Formula	System	Theory	Remark	Result
bulk ZnO (P63mc) in which arsenic occupies 6.25% of the zinc positions (impurity density 2.6×10²¹ cm⁻³)	periodic array of neutral dopants, at the undoped r2SCAN lattice, site symmetry m, no spin-orbit coupling	DFT (r2SCAN)	not checked against measurements	ΔE_VBM (doped minus undoped, host cores aligned) -0.021 eV; valence-band-edge spectral weight after doping 66 %; proportion of the VBM wavefunction residing on As 0.1 %; dopant-induced CB edge shift (host-core reference) 0.484 eV; retained spectral weight at the conduction band minimum (CBM) 76 %; arsenic character of the conduction band edge 7.9 %
CoCp2 adsorbed on fluorinated anatase TiO2(101), with 5.2 terminal F and 5.2 bridging F per nm²	coverage 0.86 per nm², intact	r²SCAN+rVV10	a self-trapped state could be lower; the gap nearly closes, so it's sensitive to the cell and method	shortest adsorbate-surface H(ads)···F(surf) contact (non-bonded) 2.24 Å; largest Co-C bond length change upon adsorption -0.108 Å; largest Δr(C–C) upon adsorption -0.019 Å